amorphous In-Ga-Zn oxide (In:Ga:Zn = 2:1:2), O atom (bonded to 2 In, 1 Ga and 1 Zn; 3.84 Å from the defect) at an O vacancy (charge 0; the missing O was bonded to 2 In and 1 Zn; nearest metals In at 1.9 Å, Zn at 2.3 Å, Zn at 2.6 Å, In at 2.7 Å and Zn at 3.2 Å); r2SCAN meta-GGA (remark: such values missed their lab check; a learned potential made the glass; it may ionize in a larger cell); ¹⁷O quadrupolar coupling constant C_Q -1.61 MHz; EFG asymmetry parameter η 0.12
a single Cu adatom on Ta(110) with Bi in a quarter of its top layer; r2SCAN+rVV10 (remark: this method missed its lab check on metal adatoms; the adatom is metastable, as it's lower once it enters or rearranges the surface; probably depends on the cell's size; the added element's arrangement is assumed); adsorption energy relative to the free atom (negative = bound) -3.694 eV
monoclinic (P21/c) Hf0.5Zr0.5O2 with Pr on 12.5% of the cation sites and compensating vacancies on 3.12% of the O sites, stress-free, one quasi-random Hf14Zr14Pr4O62 cell; DFT-LDA; mean strain-clamped static permittivity, electronic plus ionic 18.8; lowest principal static dielectric constant at constant strain 16.1; intermediate principal value of the clamped static dielectric tensor 19.4; largest principal static dielectric constant at fixed strain 20.9
amorphous In-Ga-Zn oxide (In:Ga:Zn = 3:2:1), In atom (bonded to 5 O; to 6 O without the defect; 2.63 Å from the defect) at an O vacancy (charge +2; the missing O was bonded to 4 In; nearest metals In at 2.3 Å, In at 2.5 Å, In at 2.6 Å, In at 2.9 Å and In at 3.2 Å); HSE06 on r2SCAN geometries (remark: such values missed their lab check, which had only other elements; a learned potential made the glass); ¹¹⁵In quadrupolar coupling constant C_Q 326 MHz
α-cristobalite SiO2(101) with 4.9 single silanols per nm², reaction O-Co(C5H5)* + H2 → O-CoH* + CpH (co-reactant's ligand exchange; following O-H* + CoCp2 → O-Co(C5H5)* + CpH; the grafted Co is bonded to one O and one OH of the surface), 1.63 nm² cell; ωB97M-V//r2SCAN+rVV10 (remark: r2SCAN+rVV10 missed its lab check on barriers; a spin crossing wasn't calculated; the reference surface isn't in its lowest form); forward reaction barrier from the adsorbed state 0.96 eV; Ea,rev (from adsorbed products) 0.35 eV; max(Ej − Ei) over all states i and later states j of the reaction path, including the desorbed state 1.04 eV
amorphous In-Zn oxide (In:Zn = 2:1), Zn atom (bonded to 4 O; 3.52 Å from the defect) at an O vacancy holding one H (charge +1; as H on metal; the missing O was bonded to 4 In; nearest metals In at 2.1 Å, In at 2.2 Å, In at 2.4 Å, In at 2.8 Å and Zn at 3.7 Å); r2SCAN meta-GGA (remark: such values missed their lab check; a learned potential made the glass; the structure isn't a minimum in HSE06); C_Q(⁶⁷Zn) -22.0 MHz; EFG asymmetry parameter η 0.02
the aqueous equilibrium [Zn(H2O)6]²⁺ + C6H8N3O2⁻ ⇌ [Zn(C6H8N3O2)(H2O)3]⁺ + 3 H2O, ligand, in any protonation state: L-histidinate; r2SCAN-D4/SMD//B3LYP-D4 with 12 explicit outer waters (remark: the same calculation in ωB97M-V/SMD missed its lab check; the method's mean absolute error on like measurements is 2.9 log units); log K for binding at 25 °C 10.4
adsorbate-free Mo(110), surface Mo atom (bonded to 10 Mo, and to 2 C and Ru of the adsorbate; 0.1 Å above the adsorbate-free surface's top heavy atom) beside intact adsorbed (benzene)(1,3-cyclohexadiene)ruthenium, coverage 0.89 per nm²; PBEsol ΔSCF on r2SCAN+rVV10 geometries (remark: its lab check passed, but had no case like this; partly dissociated, with a bond stretched by over 18%); Mo 3d5/2 chemical shift referenced to the substrate's own Mo 3d5/2 line -0.10 eV
InGaZnO₄ (No. 10), defect pair of an In vacancy and a Mg atom occupying a Zn lattice site, with its cations ordered, on the In site with 6 O neighbours at a mean 2.19 Å, net spin 1 μB at charge 0 and 2 μB at charge -1, in a metastable form at charge 0; HISS (remark: the same atoms are lower as another defect; may be a broken-symmetry spin state; the pair isn't bound at some charges; from an extrapolated curve; such barriers missed their lab check, and real ones can be far lower); classical barrier to electron trapping by the defect in charge state 0, from configuration-coordinate curves 0.84 eV; ΔEb for e⁻ capture (Marcus), initial charge state 0 1.24 eV; classical h⁺ capture barrier (CCD curve crossing, q_initial = -1) 0.04 eV; nonradiative hole capture barrier in the Marcus approximation, charge state -1 before capture 0.06 eV
monoclinic ZrO₂, Mg atom occupying a Zr lattice site, net spin 1 μB at charge -1 and 0 μB at charge -2; DD-r2SCAN (remark: one charge is never the lowest (negative U); such barriers missed their lab check, and real ones can be far lower); classical barrier to electron trapping by the defect in charge state -1, from configuration-coordinate curves 1.87 eV
baddeleyite-type HfO₂, defect pair of a N atom occupying an O lattice site and an In atom occupying a Hf lattice site, charge -1, spin 1/2, on the O site with 3 Hf at a mean 2.08 Å, about C1 symmetry, nucleus: In with 1 N at 2.11 Å and 5 O at 2.11 to 2.26 Å, part of the defect, 2.11 Å from the atom with the most spin; r2SCAN on HSE06 geometries (remark: this charge is never the stable one); ¹¹⁵In nuclear quadrupole coupling constant -177 MHz; ∫(ρ↑ − ρ↓) dV over the atom's Voronoi cell -0.002 electrons
ZrC (No. 225), Sb diffusing by the vacancy mechanism, on C's site, paired with a vacancy of C; r2SCAN meta-GGA; local magnetic moment on Sb in the most stable configuration 0 μ_B; ΔV_rel (ground state) 22.8 Å^3; closest Sb-Zr contact in the lowest-energy structure 2.58 Å; closest Sb-C contact in the lowest-energy structure 3.33 Å
GaAs (No. 216), Zn in an interstitial site at the As core of the perfect 60° dislocation, Burgers vector 1/2⟨110⟩, line along ⟨110⟩, glide plane (111), core structure: glide set, with a 5/7 ring and a single period, one defect per 16.0 Å of line; HSE06 on r2SCAN geometries (remark: the same calculation in r2SCAN missed its lab check in Si; the core shifts or is rebuilt, so it depends on the defects' spacing); Eb to the dislocation (Eb > 0 attractive), EF at midgap, q_core = 0, q_bulk = +2 1.98 eV; dislocation binding energy of the defect with charge +2, positive if attractive 1.69 eV; dislocation binding energy of the defect with charge 0, positive if attractive 2.19 eV
initially bare Si(100), with buckled dimers (p(2×2)), then modified (added H: 13.5 per nm²), recoil ejection of H from the surface, kick along the outward normal to the H atom, which has 1 H-Si bond to the surface and is outermost, 1.18 nm² cell at 0 K, one trajectory after a recoil of 4.337 eV; r2SCAN molecular dynamics; instantaneous restoring force experienced by H at time 1.93 fs 2.50 eV/Å; instantaneous restoring force experienced by H at time 4.19 fs 2.72 eV/Å; instantaneous restoring force experienced by H at time 7.17 fs 1.47 eV/Å; instantaneous restoring force experienced by H at time 11.07 fs 0.72 eV/Å; instantaneous restoring force experienced by H at time 17.61 fs 0.25 eV/Å
surface reaction SiCl₃OH* → SiCl₃* + OH* over Si-terminated tetragonal WSi₂(112) pre-covered by 12.9 O atoms per square nanometre, 1.24 nm² cell; rev-vdW-DF2 (remark: not checked against measurements; the surface itself rearranges; it may split as it lands; the layer rearranges into a higher form than its reference, and a lower one may exist; may include a further rebuilding of the surface); reaction energy with each species adsorbed separately -0.12 eV
amorphous ternary oxide containing indium and gallium in a mole ratio of 1 to 2, O atom (bonded to 3 Ga at 1.87 to 1.93 Å), defect-free, quenched sample 4; r2SCAN meta-GGA (remark: such values missed their lab check; a learned potential made the glass); ¹⁷O quadrupolar coupling constant C_Q 4.99 MHz; EFG asymmetry parameter η 0.07
HfSiO4 (I41/amd), Ni on Hf's site, charge -2, spin 1, about C2v symmetry; HSE06 hybrid DFT; total spin population on the Hf atoms 0.00 electrons; total spin population on the Ni atoms 1.81 electrons; total spin population on the O atoms 0.18 electrons; total spin population on the Si atoms 0.01 electrons
Cu2O (Pn-3m), Cl on O's site next to Zn on Cu's site, charge 0, atom: Zn with 1 O at 1.92 Å and 2 Cu at 2.36 to 2.37 Å, part of the defect; r2SCAN meta-GGA; QTAIM atomic charge of Zn in the ground state 0.47 e
PdSi (Pnma), MnP-type structure, axes b < a < c, in shear on (001) along [010], other stresses relaxed; DFT (PBEsol) (remark: the structure may change to another form before the highest stress; past the first instability in r2SCAN); true shear stress τ at γ = 31.5% 7.03 GPa
fragmentation of cyclo[CH(SiH₃)CHCHCHCH] into Cp and SiH₃ (all species adsorbed) on the (210) plane of HfSi (Si termination, axes ordered b < c < a); harmonic transition-state theory on optB88-vdW//rev-vdW-DF2 (remark: the same calculation in rev-vdW-DF2 missed its lab check on barriers); log10(k1/s⁻¹), forward step, T = 200 °C 9.1; log10(k1/s⁻¹), forward step, T = 300 °C 9.9; log10(k1/s⁻¹), forward step, T = 400 °C 10.4; log10 of the reverse rate coefficient in s⁻¹ per surface site at 300 °C, for unit coverages of the reacting species 4.3; log10 γ at 300 °C, γ = reaction probability per gas-surface collision 0.0
amorphous In-Ga-Zn oxide (In:Ga:Zn = 1:4:1), Ga atom (bonded to 4 O; 3.60 Å from the defect) at interstitial H (charge -1; as a hydroxyl; nearest metals Ga at 2.2 Å, Ga at 2.7 Å, Ga at 2.7 Å, Ga at 2.8 Å and In at 3.0 Å); HSE06 on r2SCAN geometries (remark: such values missed their lab check; a learned potential made the glass; metals trap two of the electrons, and in HSE06 such forms are almost never as stable as charge +1; includes a lasting rearrangement of the glass; the sign means little, as η is near 1); C_Q (e²qQ/h) of ⁷¹Ga 7.9 MHz
diamond-cubic Ge (Fd-3m), vacancy of Ge next to interstitial O, net spin 0 μB at charge 0 and 1 μB at charge -1; r2SCAN meta-GGA (remark: depends on the cell's size; such values missed their lab check); E(q = 0, Req of q = -1) − E(q = 0, Req of q = 0) 0.06 eV; Huang–Rhys S of the final charge state 0 after a vertical transition at the geometry of charge state -1 5.5; effective phonon frequency ħΩ for charge state 0 in the 0/-1 configuration coordinate diagram 11 meV; E(q = -1, Req of q = 0) − E(q = -1, Req of q = -1) 0.07 eV; Huang–Rhys S of the final charge state -1 after a vertical transition at the geometry of charge state 0 6.3; effective phonon frequency ħΩ for charge state -1 in the 0/-1 configuration coordinate diagram 12 meV
aqueous oxidation of the Si-Si bond of SiH(OSiH3)2-SiH3 (a cluster model of silicon's native oxide) by H2SO5, 3 further explicit waters, etchant at 1 mol/L, its parts already together, an alternative to the lowest path found, multistep oxidation; ωB97M-V/SMD//B3LYP-D4 (remark: this method missed its lab check); activation free energy at 25 °C (largest rise from the reactants or any earlier minimum) 105.5 kJ mol⁻¹
W single adatom on graphene, 3% biaxial stretch; DFT (PBEsol) (remark: the same calculation in r2SCAN+rVV10 missed its lab check on barriers; assumes that the spin changes freely along the path; functionals disagree on its spin); minimum activation energy for surface diffusion by hopping 0.515 eV
Ti (No. 194), Cd diffusing by the vacancy mechanism, on Ti's site, paired with a vacancy of Ti; RPBE on r2SCAN geometries (remark: not checked against measurements; a structure wasn't relaxed in its final electronic state); barrier to migration parallel to the (001) plane 0.69 eV; upper bound on the migration barrier for three-dimensional diffusion 0.71 eV; maximum saddle-point energy of the dopant-moving jumps, with the lowest dopant–vacancy pair as zero 0.56 eV; impurity–vacancy binding energy (positive if attractive) 0.18 eV
(0001) face of beta-Si₃N₄ bearing 6.0 OH and 6.0 NH species per square nanometre, C atom (bonded to 3 H and Al; one of 2 alike) of intact adsorbed AlMe2Cl, coverage 0.67 per nm²; PBEsol ΔSCF on r2SCAN+rVV10 geometries (remark: its lab check passed, but had no case like this; the surface is metastable, as it has a lower form; a bond of the surface opens); C 1s binding energy (referenced to the vacuum level of the adsorbate-free surface, calibrated to one measured line) 288.04 eV
hydroxylated α-Al₂O₃(0001) (15.3 bridging OH/nm²), band of the C-C stretch of CH2 bonded to two C (mixed with the bend of CH bonded to two C and Ru; one mode per cell) at the reacting site after the step Ru(chd)(CO)3 → Ru(chd)(CO)2* + CO (chd = 1,3-cyclohexadiene), 1.4 nm² cell; DFT (PBEsol) (remark: the product may have lower forms); avg. bond length (stretching bonds) 1.515 Å
wurtzite AlN, defect pair of a Sc atom occupying an Al lattice site and an O atom occupying a N lattice site, in its lowest form at each charge; HSE06 hybrid DFT (remark: not checked against measurements); variation in defect formation energy with Fermi level at the top of the valence band, charge state -1, isotropic volume change of -1.5% 246 meV; variation in defect formation energy with Fermi level at the top of the valence band, charge state -1, isotropic volume change of +1.5% -244 meV; change in defect formation energy at -2% biaxial strain in the (001) plane for charge state -1, with the Fermi level at the VBM 546 meV; change in defect formation energy at +2% biaxial strain in the (001) plane for charge state -1, with the Fermi level at the VBM -594 meV; ΔE_form (-1% strain, uniaxial stress ∥ [100], q = -1, EF at VBM, most stable orientation) 98 meV; ΔE_form (+1% strain, uniaxial stress ∥ [100], q = -1, EF at VBM, most stable orientation) -116 meV
metal-ferroelectric-metal stack of (001)-oriented P4mm PbTiO₃ and Pt(001) electrodes at zero bias, 17 cation planes thick, ending in TiO2, fcc Pt strained to fit the film, abrupt single-domain model, with Al in place of all the outermost cations at its top interface, polarized toward the top interface, reached by spontaneous reversal from the opposite polarity, planes counted from the interface that the polarization points away from; r2SCAN+rVV10 (remark: not checked against measurements); average atoms-in-molecules (AIM) charge per cation in cation layer 13 2.30 e; average atoms-in-molecules (AIM) charge per cation in cation layer 14 1.43 e; average atoms-in-molecules (AIM) charge per cation in cation layer 15 2.31 e; average atoms-in-molecules (AIM) charge per cation in cation layer 16 1.40 e; average atoms-in-molecules (AIM) charge per cation in cation layer 17 2.49 e
La₂O₃(0001) (hexagonal phase, clean surface), O atom (bonded to H and C, and to La of the surface; donating an H bond to O) of intact adsorbed MeOH, coverage 0.83 per nm²; r2SCAN ΔSCF on r2SCAN+rVV10 geometries (remark: not checked against measurements; at best metastable, as a reacted form is lower); initial-state part of the O 1s shift (relative to O bonded to H and C in gaseous MeOH) -0.04 eV
zero-bias junction of FE Hf₀.₅Zr₀.₅O₂(001) (Pca2_1) with Ta-terminated TaN(111) on both sides, 8 cation planes thick, ordered alloy, rock-salt TaN strained to fit the film, abrupt single-domain model, polarization counted from cubic fluorite, with 1/2 N added for each outermost cation at its top interface; LDA on r2SCAN+rVV10 geometries (remark: not checked against measurements; an electrode reconstructed); ΦBn(P↑) − ΦBn(P↓), averaged over both interfaces -0.40 eV; excess energy of the P↑ state over the P↓ state 0.49 J/m^2
SiO₂ on strained Si₀.₅Ge₀.₅(001), lattice-matched in-plane to Si, Si dangling bond (backed by two Si and one Ge, a centre of the Pb family) near the interface, 0.9 Å into the Si0.5Ge0.5 from interface 1, total charge -1, reaction: Si-H + H in a bond of the channel → bare Si + H2; HSE06 hybrid DFT (remark: one path at one site in one model; the bonds that change differ from those named; the products have a lower arrangement; this method missed its lab check); backward barrier 0.75 eV; reaction energy 0.17 eV